Calculated properties

| Crystal | Symmetry | System | Method | Remark | Result |
|---|---|---|---|---|---|
| Ba3RuTi2O9 | P4/mmm | - | DFT-PBE | - | electron spin polarization in an energy window around E$_F$ 4.90 % |
| Sr$_2$TiRuO$_6$ | P4/mmm, #123 | 6 GPa | DFT-PBE | doubtful | electron spin polarization in an energy window around E$_F$ 21.17 %; highest spin moment of any atom 0.356 μB |
| Ti3Co3Ge2Si | P-62m | +0.5% biaxial strain in the (0001) plane | DFT (LDA) | - | electron spin polarization in an energy window around E$_F$ 7.47 %; highest spin moment of any atom 0.221 μB |
| CoNiGeSi | P4mm, #99 | keeping the PtNiGeSi lattice | DFT-PBE | doubtful | electron spin polarization in an energy window around E$_F$ -56.32 % |
| Sr$_2$RuTaO$_6$ | P4/mmm, #123 | - | DFT-PBEsol | doubtful | electron spin polarization in an energy window around E$_F$ -31.39 % |
| BaYAgCuO$_5$ | P4mm, #99 | +1% (001) biaxial strain | DFT-PBE | - | electron spin polarization in an energy window around E$_F$ -5.19 %; highest spin moment of any atom 0.172 μB; E(ε) − E(0) 2.054 meV per atom; average in-plane stress (σ$_{xx}$ + σ$_{yy}$)/2 (tensile > 0) 2.592 GPa |
| LiP$_2$VSe$_6$ | C2, #5 | - | DFT (LDA) | - | electron spin polarization in an energy window around E$_F$ 99.99 %; highest spin moment of any atom 1.705 μB |
| Ba$_2$Mn$_3$As$_2$O$_2$ | I-4m2, #119 | - | DFT (r2SCAN) | doubtful | electron spin polarization in an energy window around E$_F$ -51.83 % |
| Sr2FeOsO6 | I4/mmm | - | DFT (LDA) | - | electron spin polarization in an energy window around E$_F$ 18.30 % |
| Fe$_6$CoNi$_5$ | P4/mmm, #123 | +2% (001) biaxial strain | DFT-PBEsol | - | electron spin polarization in an energy window around E$_F$ -39.64 %; highest spin moment of any atom 2.616 μB; average in-plane stress (σ$_{xx}$ + σ$_{yy}$)/2 (tensile > 0) 4.255 GPa |
| CrNbS4 | - | sheet | DFT-PBE | doubtful | electron spin polarization in an energy window around E$_F$ -76.97 % |
| Co$_6$MnO$_8$ | R-3m, #166 | - | DFT-PBE | - | electron spin polarization in an energy window around E$_F$ 3.91 % |